Pt2Li2S5 (space group C2/m) | r²SCAN+rVV10 | partial charge on sulfur from Bader analysis -0.59 e